DFT results

DFT (r2SCAN) run on CsFe4Sb12 [Im-3] finished: formation energy = 0.00 eV/atom
DFT (r2SCAN) run on FeBe2H6 [P-31m] finished: formation energy = 0.19 eV/atom
r2SCAN+rVV10 run on Rb3CuO2I [Fmmm] finished: formation energy = -1.22 eV/atom
r2SCAN+U run on SrCeScO4 [Cmc21] finished: formation energy = -3.63 eV/atom